| compound | symmetry | system | functional | computed band gap [eV] | expt. |
|---|---|---|---|---|---|
| tetragonal BaRu2C2 | #139 | - | PBEsol+DMFT | 0.00 | - |
| trigonal In2GaAs2Sb | #164 | shear strain of +2.25% between the [0001] and [1-100] directions | PBEsol+D3 | 0.00 | - |
| orthorhombic W2Ti | #65 | same cell size and shape as W2Mo | HSE06 | 0.00 | - |
| Be3CdTe4 | P-43m | - | SCAN0 | 3.43 | - |
| hexagonal BaAuGe | #187 | - | M06-SX | 0.00 | - |
| tetragonal Pt5InP | #123 | - | HSE06 | 0.00 | - |
| trigonal AlBNP | #156 | external pressure of 5 GPa | vdW-DF-cx | 1.16 | - |
| tetragonal HfPb2 | #129 | - | LDA (VWN) | 0.00 | - |
| HfNiRhIn | F-43m | - | LDA | 0.00 | - |
| trigonal CsLiCdO2 | #156 | - | r²SCAN | 1.85 | - |
| monoclinic silicon | #12 | - | HSE06 | 0.82 | Si (diamond-type): band gap = 1.1 eV (indirect) |
| hexagonal LaScNi4In2 | #187 | - | HSE06 | 0.00 | - |
| Mg2Cd3S4Se | R3m | +1.5% biaxial strain in the (10-10) plane | TASK | 2.59 | - |
| BaSr2Te3 | P-3m1 | - | HSE06 | 2.38 | - |
| MgSiO3 | R3c | - | PBEsol | 5.42 | MgSiO3 (enstatite, Pbca): band gap = 8.8 eV (300 K, normal-incidence specular reflectance) |
| tetragonal ZrTiLiIn | #99 | - | HSEsol | 0.00 | - |